Calculated properties

Calculations on neutral Va(Ag) in L12 AgCu3 [Pm-3m] (32-atom cell) with r2SCAN meta-GGA yield an average nearest-neighbor outward relaxation at the defect site of -0.078 Å and a max. displacement of host atoms of 0.078 Å.
With r2SCAN meta-GGA, we obtain for a neutral O vacancy (site 1 of 4) in LiNiSO4F [P-1] (32-atom cell) an average nearest-neighbor outward relaxation at the defect site of -0.042 Å and a max. displacement of host atoms of 1.044 Å.
Calculations on neutral Ni(Ge) (4-fold site) in tetragonal Ca2 Cu1 Ge3 Ni4 [P-4m2] (30-atom cell) with r2SCAN meta-GGA yield an average nearest-neighbor outward relaxation at the defect site of 0.007 Å and a max. displacement of host atoms of 0.159 Å.
Calculations on a neutral Ag-on-Ni antisite (next to 1 Ag, 7 Co, 3 Cu and 1 Ni) in Co7Ni2AgCu2 [Cm] (36-atom cell) with DFT (PBEsol) yield an average nearest-neighbor outward relaxation at the defect site of 0.076 Å and a max. displacement of host atoms of 0.150 Å.
Calculations on neutral Va(Mg) (site 2 of 2) in tetragonal Mg2 Si2 Y1 [P4/mmm] (30-atom cell) with r2SCAN meta-GGA yield an average nearest-neighbor outward relaxation at the defect site of -0.162 Å and a max. displacement of host atoms of 0.324 Å.
Calculations on neutral Va(Pd) (site 3 of 5) in tetragonal La3 Pd12 Ti1 [P4/mmm] (32-atom cell) with r2SCAN meta-GGA yield an average nearest-neighbor outward relaxation at the defect site of 0.002 Å and a max. displacement of host atoms of 0.039 Å.
With r2SCAN+D3(BJ), we obtain for neutral I(Br) in orthorhombic Au2 Br1 I1 [Cmme] (32-atom cell) an average nearest-neighbor outward relaxation at the defect site of 0.081 Å and a max. displacement of host atoms of 0.097 Å.
Calculations on a neutral Sb vacancy (site 1 of 8) in InGa5Al2Sb8 [P1] (32-atom cell) with r2SCAN meta-GGA yield an average nearest-neighbor outward relaxation at the defect site of -0.140 Å and a max. displacement of host atoms of 0.778 Å.
With r2SCAN meta-GGA, we obtain for neutral Va(Te) (next to 2 Be and 2 Cd) in orthorhombic Be1 Cd4 Te5 [Imm2] (30-atom cell) an average nearest-neighbor outward relaxation at the defect site of -0.001 Å and a max. displacement of host atoms of 0.745 Å.
Calculations on a neutral C vacancy in rhodochrosite (MnCO3) [R-3c] (40-atom cell) with r2SCAN meta-GGA yield an average nearest-neighbor outward relaxation at the defect site of 0.395 Å and a max. displacement of host atoms of 0.457 Å.
With r2SCAN meta-GGA, we obtain for neutral P(Sb) (site 1 of 2) in trigonal In3 P2 Sb1 [P3m1] (48-atom cell) an average nearest-neighbor outward relaxation at the defect site of -0.182 Å and a max. displacement of host atoms of 0.240 Å.
With DFT (PBEsol), we obtain for a neutral Li vacancy in RbLiSe [P4/nmm] (24-atom cell) an average nearest-neighbor outward relaxation at the defect site of 0.104 Å and a max. displacement of host atoms of 0.175 Å.
With r2SCAN meta-GGA, we obtain for neutral Va(Y) in trigonal Cu1 Mg3 Pt2 Y3 [P31m] (27-atom cell) an average nearest-neighbor outward relaxation at the defect site of -0.069 Å and a max. displacement of host atoms of 0.523 Å.
Calculations on neutral Va(Bi) in tetragonal Ba4 Bi1 P1 [P4/mmm] (24-atom cell) with r2SCAN meta-GGA yield an average nearest-neighbor outward relaxation at the defect site of 0.007 Å and a max. displacement of host atoms of 0.020 Å.
With r2SCAN meta-GGA, we obtain for neutral Va(Zr) in cubic Cu1 Mo1 Zr2 [Fm-3m] (32-atom cell) an average nearest-neighbor outward relaxation at the defect site of -0.019 Å and a max. displacement of host atoms of 0.057 Å.
With r2SCAN meta-GGA, we obtain for neutral Va(Ni) in tetragonal Au1 Ni1 V2 [P4/mmm] (32-atom cell) an average nearest-neighbor outward relaxation at the defect site of -0.008 Å and a max. displacement of host atoms of 0.058 Å.
Calculations on a neutral Al-on-Zn antisite (next to 3 Al and 9 Zn) in Zn4Al3 [P63/m] (28-atom cell) with r2SCAN meta-GGA yield an average nearest-neighbor outward relaxation at the defect site of 0.012 Å and a max. displacement of host atoms of 0.017 Å.
Calculations on neutral Va(Ti) (11-fold site) in tetragonal Ga1 Si2 Ti5 [I4/mcm] (32-atom cell) with r2SCAN meta-GGA yield an average nearest-neighbor outward relaxation at the defect site of -0.004 Å and a max. displacement of host atoms of 0.200 Å.
Calculations on a neutral Pt vacancy in Ti2Pt2InSb [I-42d] (24-atom cell) with r2SCAN meta-GGA yield an average nearest-neighbor outward relaxation at the defect site of -0.105 Å and a max. displacement of host atoms of 0.198 Å.
With r2SCAN meta-GGA, we obtain for neutral Va(In) in tetragonal B2 Ga1 In1 N4 [I-42m] (32-atom cell) an average nearest-neighbor outward relaxation at the defect site of 0.025 Å and a max. displacement of host atoms of 0.048 Å.
Calculations on a neutral Ag vacancy in Cs3RbAg2Bi2 [Pm] (32-atom cell) with r2SCAN meta-GGA yield an average nearest-neighbor outward relaxation at the defect site of -0.004 Å and a max. displacement of host atoms of 0.295 Å.
Calculations on neutral Va(S) (6-fold site) in β-CsBiS2 [P21/c] (32-atom cell) with r2SCAN meta-GGA yield an average nearest-neighbor outward relaxation at the defect site of -0.186 Å and a max. displacement of host atoms of 0.544 Å.
With r2SCAN meta-GGA, we obtain for neutral Va(Y) (next to 4 Bi and 2 S) in tetragonal Bi4 S1 Y5 [I4/m] (30-atom cell) an average nearest-neighbor outward relaxation at the defect site of 0.022 Å and a max. displacement of host atoms of 0.320 Å.
With r2SCAN meta-GGA, we obtain for a neutral Mg-on-Ca antisite in Rb2CaMgSb2 [P-4m2] (24-atom cell) an average nearest-neighbor outward relaxation at the defect site of -0.123 Å and a max. displacement of host atoms of 0.123 Å.